HSEsol+SOC gives InPdSb (P3m1, no. 156) a computed electronic band gap of 0.0 eV.